DFT results

Crystal; Symmetry; Functional; Result
tetragonal Al2BiLaO6; P4_2/mcm; r²SCAN+D3(BJ); average volume per atom 10.7 Å³/atom
trigonal PbSi4C3Ge2; P3m1; PBE; density of states within about 0.2 eV of the Fermi energy 0.169 states/eV per atom